DFT results

| formula | space group | case | method | theoretical band gap [eV] |
|---|---|---|---|---|
| pseudocubic Si$_3$P$_4$ | P-43m, #215 | (110)-plane biaxial strain: -0.75% | r²SCAN | 0.54 |